Li2AlF5 [P4/mmm] | WC | m_e* 0.70 m_e
monoclinic O8 Pb1 Si1 Sn2 [#12] | mBJ | m_e* 0.30 m_e